{"compound": "a-InGaZnO₄", "system": "O atom (bonded to 2 In, 1 Ga and 1 Zn; 2.98 Å from the defect) at an O vacancy (charge 0; the missing O was bonded to 2 Ga and 1 Zn; nearest metals Ga at 1.6 Å, Zn at 1.6 Å, Ga at 1.7 Å, Zn at 3.1 Å and In at 3.3 Å)", "method": "LAK on r2SCAN geometries", "remark": "such values missed their lab check; a learned potential made the glass", "quadrupole coupling C_Q of ¹⁷O [MHz]": 2.08}